Sodium substituting for aluminum (Na$_{Al}$) in AlN (charge +1, spin 3/2, about C3v symmetry, nucleus: Al with 4 N at 1.87 to 1.88 Å, 1.88 Å from the atom with the most spin, mean of 6 alike) was studied in DD-PBE0 on HSE06 geometries (remark: the isotropic part lacks core polarization), where its isotropic component of the aluminum-27 hyperfine interaction equals -9.10 MHz and its ²⁷Al anisotropic hyperfine constant b (A∥ = a + 2b) equals 0.31 MHz.